Calculations on AlH₂F* on Al/Co-terminated CoAl(110) with detailed balance with unit sticking on rev-vdW-DF2 (remark: this method missed its lab check on binding energies) yield a log10 of the rate constant for desorption in s⁻¹ at 200 °C of -20.0, a log10 of the rate constant for desorption in s⁻¹ at 300 °C of -13.8 and a log10 of the rate constant for desorption in s⁻¹ at 400 °C of -9.4.
Calculations on CH2CHCCH adsorbed on Ru(10-15) with detailed balance with unit sticking on RPBE//rev-vdW-DF2 (remark: the same calculation in rev-vdW-DF2 missed its lab check on binding energies) yield a log10 of the rate constant for desorption in s⁻¹ at 200 °C of -10.7, a log10 of the rate constant for desorption in s⁻¹ at 300 °C of -5.6 and a log10 of the rate constant for desorption in s⁻¹ at 400 °C of -1.9.
Calculations on MoOF* on Mo(110) with detailed balance with unit sticking on rev-vdW-DF2 (remark: this method missed its lab check on binding energies) yield a log10 of the rate constant for desorption in s⁻¹ at 200 °C of -40.6, a log10 of the rate constant for desorption in s⁻¹ at 300 °C of -30.4 and a log10 of the rate constant for desorption in s⁻¹ at 400 °C of -23.2.
Calculations on Ti(N(CH3)2)3Cp adsorbed on Al-terminated Al3Ti(110) with detailed balance with unit sticking on rev-vdW-DF2 (remark: this method missed its lab check on binding energies) yield a log10 of the rate constant for desorption in s⁻¹ at 200 °C of 9.5, a log10 of the rate constant for desorption in s⁻¹ at 300 °C of 11.3 and a log10 of the rate constant for desorption in s⁻¹ at 400 °C of 12.6.
With detailed balance with unit sticking on r2SCAN+rVV10//rev-vdW-DF2, we obtain for surface-bound SiCl₂I₂ on silicon-terminated C54-TiSi₂(111) (remark: the same calculation in rev-vdW-DF2 missed its lab check on binding energies) a log10 of the rate constant for desorption in s⁻¹ at 200 °C of 11.6, a log10 of the rate constant for desorption in s⁻¹ at 300 °C of 12.5 and a log10 of the rate constant for desorption in s⁻¹ at 400 °C of 13.1.
Calculations on Ni(dmap)2 adsorbed on Al/Ni-terminated NiAl(110) (dmap: 1-dimethylamino-2-propoxide) with detailed balance with unit sticking on optB88-vdW//rev-vdW-DF2 (remark: the same calculation in rev-vdW-DF2 missed its lab check on binding energies) yield a log10 of the rate constant for desorption in s⁻¹ at 200 °C of -6.5, a log10 of the rate constant for desorption in s⁻¹ at 300 °C of -2.4 and a log10 of the rate constant for desorption in s⁻¹ at 400 °C of 0.5.
With detailed balance with unit sticking on r2SCAN+rVV10//rev-vdW-DF2, we obtain for Ru(acac)2(CO)2 adsorbed on Al-terminated RuAl(100) (acac: acetylacetonate) (remark: the same calculation in rev-vdW-DF2 missed its lab check on binding energies) a log10 of the rate constant for desorption in s⁻¹ at 200 °C of -19.3, a log10 of the rate constant for desorption in s⁻¹ at 300 °C of -12.1 and a log10 of the rate constant for desorption in s⁻¹ at 400 °C of -7.0.
With detailed balance with unit sticking on optB88-vdW//rev-vdW-DF2, we obtain for SiI₃CH₃ adsorbed on the Si-terminated (112) surface of tetragonal MoSi₂ (remark: the same calculation in rev-vdW-DF2 missed its lab check on binding energies) a log10 of the rate constant for desorption in s⁻¹ at 200 °C of 8.5, a log10 of the rate constant for desorption in s⁻¹ at 300 °C of 10.0 and a log10 of the rate constant for desorption in s⁻¹ at 400 °C of 10.9.
With detailed balance with unit sticking on optB88-vdW//rev-vdW-DF2, we obtain for [Al(N(CH₃)₂)2Cl] adsorbed on the IrAl(110) slab with both Al and Ir in its terminating layer (remark: the same calculation in rev-vdW-DF2 missed its lab check on binding energies) a log10 of the rate constant for desorption in s⁻¹ at 200 °C of -12.6, a log10 of the rate constant for desorption in s⁻¹ at 300 °C of -7.0 and a log10 of the rate constant for desorption in s⁻¹ at 400 °C of -3.1.
Calculations on AlClI2 adsorbed on Al-terminated γ-TiAl(110) with detailed balance with unit sticking on RPBE//rev-vdW-DF2 (remark: the same calculation in rev-vdW-DF2 missed its lab check on binding energies) yield a log10 of the rate constant for desorption in s⁻¹ at 200 °C of 4.4, a log10 of the rate constant for desorption in s⁻¹ at 300 °C of 6.6 and a log10 of the rate constant for desorption in s⁻¹ at 400 °C of 8.1.
Calculations on BCl₃* on Rh(211) with detailed balance with unit sticking on r2SCAN+rVV10//rev-vdW-DF2 (remark: the same calculation in rev-vdW-DF2 missed its lab check on binding energies; the slab's lower magnetic state isn't used) yield a log10 of the rate constant for desorption in s⁻¹ at 200 °C of -6.1, a log10 of the rate constant for desorption in s⁻¹ at 300 °C of -2.3 and a log10 of the rate constant for desorption in s⁻¹ at 400 °C of 0.4.
With detailed balance with unit sticking on rev-vdW-DF2, we obtain for Al₃Sc(111) slab with Al/Sc termination carrying adsorbed Al(N(CH₃)₂)(CH₃)₂ (remark: this method missed its lab check on binding energies) a log10 of the rate constant for desorption in s⁻¹ at 200 °C of 2.5, a log10 of the rate constant for desorption in s⁻¹ at 300 °C of 5.4 and a log10 of the rate constant for desorption in s⁻¹ at 400 °C of 7.4.